Simulation summary

We ran MS1 on Ni2CuAl4 [C2/m] and found that its formation enthalpy is -0.5 eV per atom.